DFT results

trigonal HgBi$_2$ (P$\bar{3}$m1)
functional: PET-MAD-S 1.6 (machine-learned potential)
bulk modulus: 25 GPa

Ag3SiTe4 (I-42m)
functional: r2SCAN+SOC
density of states within about 0.4 eV of the Fermi level: 0.463 states/eV per atom

monoclinic Cr$_{16}$Si$_2$Al$_9$ (C2/m), two solute atoms near each other
functional: DFT (r2SCAN)
shortest distance between the two Si atoms: 2.563 Å

Ca2PtAl3 (R-3m), Mg substituting for Ca, 25% Mg
functional: DFT (r2SCAN)
lattice constant a: 5.463 Å
lattice constant c: 13.25 Å
mean distance from the doped site to its 16 nearest neighbours: 3.215 Å
change in volume per atom: -3.402 %

monoclinic CaAlGeO$_4$F (C2/c)
functional: DFT-PBEsol
mean electronic relative permittivity: 3.175
long-wavelength refractive index (mean over directions): 1.782

Rb2NaIrBr6 (P-3m1), (10-10) surface, 19.1 Å film
functional: vdW-DF
remark: doubtful: it includes the strain energy of another functional's geometry
surface energy: 0.2 J/m2

rhombohedral SrZn$_2$In (11$\bar{2}$0) (R3m), film 4.4 angstroms in thickness
functional: vdW-DF3-opt1
work function: 3.8 eV

orthorhombic MnCo$_2$NiPt$_4$ (Fmm2)
functional: DFT-PBEsol
volume: 13 Å³/atom

orthorhombic C$_3$N (Cmmm), neutral Vac$_\text{N}$ defect, 32-atom host supercell
functional: r2SCAN+D3(BJ)
net spin moment of the cell: 3 μB

tetragonal Cs$_3$TcO$_4$ (I$\bar{4}$2m)
functional: DFT-PBEsol
volume: 23 Å³/atom

B-Ta2O5 (C2/c), (001) surface, 8.0 Å film
functional: hybrid DFT (HSE06)
electron affinity: 5.1 eV
experiment: Ta2O5 (phase not stated): electron affinity 3.2 eV

monoclinic Ca$_3$LaTi$_4$O$_{12}$ (Pm), vanadium at the Ti position (site 2 of 2), substitution level 1/8
functional: DFT (r2SCAN)
lattice constant a: 5.425 Å
lattice constant b: 7.697 Å
lattice constant c: 5.478 Å
mean distance from the doped site to its 6 nearest neighbours: 1.999 Å
change in volume per atom: -0.253 %

tetragonal Hf$_3$Zn$_2$ (101) (P4/mmm), film 9.5 angstroms in thickness
functional: DFT (r2SCAN)
surface energy: 2.0 J/m2

trigonal NbMo$_2$CrN$_4$ (P3m1), Sb$_\text{Nb}$ defect, substitution level 1/4
functional: HSE12s
remark: doubtful: the cells may differ in a second way, such as a distortion that only some of them made, so their differences needn't come from the stated change
density of states within about 0.4 eV of the Fermi level: 0.321 states/eV per atom

cubic Ti$_6$Sn$_2$O (111) (Fm$\bar{3}$m), film 19.1 angstroms in thickness
functional: SevenNet-l3i5 (machine-learned potential)
surface energy: 1.2 J/m2

rhombohedral TiNb$_3$CN$_3$ (R3m)
functional: PET-MAD-S 1.6 (machine-learned potential)
shear modulus (Hill average): 118.1 GPa
Young's modulus (Hill average): 306.5 GPa
elastic constant C11: 386.3 GPa
elastic constant C12: 161.6 GPa
elastic constant C13: 197.3 GPa
elastic constant C33: 388.3 GPa

ZrPd2Si2 (I4/mmm), neutral Zr vacancy, 25-atom cell, from the pure elements
functional: SCAN
remark: doubtful: it includes the strain energy of another functional's geometry
defect formation energy: 3.6 eV

tetragonal Hf$_2$CrSi$_2$ (100) (P4/mbm), film 12.8 angstroms in thickness
functional: hybrid DFT (HSE06)
remark: doubtful: it includes the strain energy of another functional's geometry
surface energy: 1.5 J/m2

tetragonal Sc$_4$CNO$_2$ (I4/mmm)
functional: DFT-PBEsol
remark: without LO-TO splitting
top optical phonon: 562 cm-1

MoNi8 (I4/mmm), (100) surface, 3.7 Å film
functional: PBEsol+SOC
density of states within about 0.2 eV of the Fermi level: 1.609 states/eV per atom
largest spin moment on one atom: 0.639 μB
largest orbital moment on one atom, in size: 0.069 μB

monoclinic Ta$_3$W$_2$Mo (100) (P2/m), film 11.2 angstroms in thickness
functional: optB88-vdW
density of states within about 0.2 eV of the Fermi level: 0.927 states/eV per atom

BaPdGa6 (P4/mmm), neutral Pd-on-Ga antisite (next to 3 Ga and 2 Pd), 32-atom cell
functional: DFT-PBEsol
density of states within about 0.4 eV of the Fermi level: 0.359 states/eV per atom

Sn5GeSe12 (C2)
functional: hybrid DFT (HSE06)
remark: doubtful: it includes the strain energy of another functional's geometry
energy of mixing from GeSe2 and SnSe2 in the Fdd2 structure: 1.082 meV/atom

hexagonal AuCu$_2$ (P6$_3$/mmc), neutral Vac$_\text{Cu}$ defect (6-fold site), 36-atom host supercell
functional: BEEF-vdW
density of states within about 0.4 eV of the Fermi level: 0.301 states/eV per atom